zinc-blende InP [F-43m], Ni migration by the interstitial mechanism, path: the lowest for long-range travel, charge 0 | DFT (PBEsol) (remark: the same calculation in r2SCAN missed its lab check) | migration volume (positive if pressure raises the barrier): -1.4 Å³ | slope of the migration barrier with tensile biaxial strain in the (001) plane: 5 meV/% | slope of the migration barrier with tensile strain under uniaxial stress along [110] (minimum over orientations): -22 meV/% | slope of the migration barrier with tensile strain under uniaxial stress along [110] (maximum over orientations): 28 meV/%